CuBaP2O7 (space group P-1, triclinic), neutral V_O defect (site 6 of 7), supercell size: 44 atoms | GGA-PBEsol | maximum site-projected spin moment: 0.657 μB